First-principles data

ωB97M-V//ωB97X-D3(BJ) run on gas-phase ligand exchange TiCpCl3 + AlCl3 → TiCl4 + AlCpCl2 (remark: not checked against measurements) finished: enthalpy of activation at 298 K (singlet pathway, from separated reactants) = 90.7 kJ/mol
PBEsol ΔSCF on r2SCAN geometries run on 4H-silicon carbide (space group No. 186), Cl-Ga pair (ClC–GaSi), 4H polytype, charge -2, on the C site with 4 Si at 1.88 to 1.90 Å and the Si site with 4 C at 1.88 to 1.89 Å, atom: Ga with 3 C at 1.94 Å and 1 Cl at 2.30 Å, part of the defect (remark: such values missed their lab check, which had only other elements) finished: Ga 2p XPS chemical shift vs. Ga on the Si site (q = -1) = 0.60 eV